Formula	Space group	Case	Theory	Remark	Result
HfO2	Pca21	Zr_Hf–Y_Hf complex, charge 0, spin 1/2, about C1 symmetry, nucleus: Hf with 7 O at 2.08 to 2.21 Å, 2.13 Å from the atom with the most spin	HSE06	the electron may be partly the host's own	atomic spin population (Voronoi partitioning) -0.008 electrons; site-projected net spin of p character (PAW sphere) -0.001 electrons; atomic d spin population ρd (PAW sphere) -0.008 electrons
AlN	-	v_Al–Sc_Al complex, charge 0, spin 3/2, about Cs symmetry, nucleus: N with 2 Al at 1.83 Å and 1 Sc at 2.00 Å, 3.23 Å from the atom with the most spin	HSE06	-	site-projected net spin of p character (PAW sphere) 0.286 electrons
the aqueous oxidation of the Si-Sb bond of SiH2(OH)-SbH2 (a cluster model of antimony-doped silicon) by H2O2 with F⁻	-	3 further explicit waters, etchant at 1 mol/L, its parts already together, multistep oxidation	ωB97M-V/SMD//B3LYP-D4	this method missed its lab check; the vibrations don't confirm a saddle	electronic energy of the silicon–antimony bond cleavage transition state (TS2) referenced to the infinitely separated reactants 8.0 kJ mol⁻¹
the reactant complex of the gas-phase protolysis Sc(CH3O)2Br + CH3OH → Sc(CH3O)3 + HBr	-	singlet	PBE0-D3(BJ)//ωB97X-D3(BJ)	not checked against measurements	ΔH_298 with respect to the isolated reactants -106.2 kJ mol⁻¹